Simulation summary

r2SCAN+rVV10 predicts that CuOs2F12 (P-1) has a formation energy per atom of -1.97 eV/atom.

r2SCAN+rVV10 gives La8Bi3SbTe4 (R-3m) a formation energy per atom of -1.63 eV/atom.